## amorphous Si4O5N2, reaction Si-O + H2 → Si-H + H-O of one molecule with one Si-O bond, at one 1.65 Å bond picked for a low transition state and for a low product, with the attacked Si bonded to 2 O and 2 N, and the leaving O to 2 Si at an angle of 91° to the bond
rev-vdW-DF2 on r²SCAN+rVV10 geometries results
remark: barely checked against measurements; a learned potential made the glass; other bonds change too; probably about 0.2 eV too low, to judge by coupled cluster on molecules
ΔE‡ (relative to the separated gas molecule and glass): 1.45 eV
barrier height from the molecule's lowest-energy configuration adjacent to the bond: 0.83 eV